First-principles data

We ran r2SCAN meta-GGA on the (010) face of ScYGe2 (Pmc21) (5.6 Å thick film) and found that its surface energy is 1.49 J/m2.
We ran HSE06 hybrid DFT on the (11-20) face of LiGeBiTe3 (P3m1) (6.4 Å thick film) and found that its surface energy is 0.37 J/m2.
When the (10-10) face of Al3CrLa3Ge2 (P-62m) (12.4 Å thick film) is calculated with r2SCAN+rVV10 (remark: doubtful: it includes the strain energy of another functional's geometry), the surface energy is 1.24 J/m2.
We ran SevenNet-0 (machine-learned potential) on the (110) face of AuLa5 (P4/mmm) (7.9 Å thick film) and found that its surface energy is 0.46 J/m2.
When the (110) face of Zn2ZrY (P4/mmm) (7.2 Å thick film) is calculated with r2SCAN meta-GGA, the surface energy is 1.36 J/m2.
We ran DFT (PBEsol) on the (10-11) face of Al2La2Se (R-3m) (14.9 Å thick film) and found that its surface energy is 1.24 J/m2.
When the (001) surface of MgPd2 (Pnma) (12.2 Å film) is calculated with PET-OMAD-S (machine-learned potential), the surface energy is 1.46 J/m2.
When the (100) face of Sn2Au3Sr (C2/m) (8.3 Å thick film) is calculated with DFT (PBEsol), the surface energy is 0.62 J/m2.
We ran HSE06 hybrid DFT on the (11-20) face of lithium niobate-type magnesium titanate (10.1 Å thick film) and found that its surface energy is 1.41 J/m2.
We ran DFT (PBEsol) on the (10-10) face of Cd2ZnBe3Se3Te3 (P31m) (18.3 Å thick film) and found that its surface energy is 0.34 J/m2.
We ran DFT-LDA on the (101) surface of Sc5Co4Cu (P4/mmm) (12.0 Å film) (remark: doubtful: it includes the strain energy of another functional's geometry) and found that its surface energy is 2.32 J/m2.
When the (010) surface of Mg2Cd3S2Se3 (Cm) (6.3 Å film) is calculated with DFT (PBEsol), the surface energy is 0.47 J/m2.